* Mo(N(CH₃)₂)4/purge/Si₂H₆/purge thermal ALD process for Mo₅Si₃ on Mo₅Si₃(110) (Si termination), doses: 10 Pa for 2 s then 100 Pa for 10 s, with 5 s purges: a mean-field microkinetic model on RPBE//rev-vdW-DF2 (worse than guessing on published processes) (remark: this model missed its lab check; growth from the precursor alone may be false; the model has no sink for the precursor's carbon, so any that stays limits growth; saturation is unsure, as dense layers rebuild the surface; no growth of Mo5Si3; that may be false, as this functional puts deposition too far uphill) net growth per cycle (GPC) of Mo at 400 °C 0.00 atoms/nm², net growth per cycle (GPC) of Si at 400 °C 0.00 atoms/nm²
* AB-type thermal ALD of Mo on the Mo(321) surface (A = MoO₂(acac)2, B = H₂), doses: 10 Pa for 2 s then 100 Pa for 10 s, with 5 s purges, acac: acetylacetonate: a mean-field microkinetic model on rev-vdW-DF2 (worse than guessing on published processes) (remark: this model missed its lab check; every site acts as a step edge in the model; the precursor already loosens a ligand as it lands; the model has no sink for the precursor's carbon, so any that stays limits growth; saturation is unsure, as dense layers rebuild the surface; no growth of Mo, with solid MoC favoured; that may be false, as this functional puts deposition too far uphill) net growth per cycle (GPC) of Mo at 100 °C 0.00 atoms/nm², net growth per cycle (GPC) of Mo at 300 °C 0.00 atoms/nm², net growth per cycle (GPC) of Mo at 400 °C 0.00 atoms/nm²
* thermal ALD of MoSi2 on Si-terminated hexagonal MoSi2(10-11) from Mo(N(CH3)2)4, then Si2Cl6, then H2, doses: 10 Pa for 2 s then 100 Pa for 10 s then 100 Pa for 10 s, with 5 s purges: a mean-field microkinetic model on rev-vdW-DF2 (worse than guessing on published processes) (remark: this model missed its lab check; growth from the precursor alone may be false; the model has no sink for the precursor's carbon, so any that stays limits growth; saturation is unsure, as dense layers rebuild the surface; unlimited, CVD-like growth from an endless supply of gas, off the film's composition, with solid MoC favoured) net growth per cycle (GPC) of Mo at 100 °C 8.0 atoms/nm², net growth per cycle (GPC) of Si at 100 °C 0.00 atoms/nm²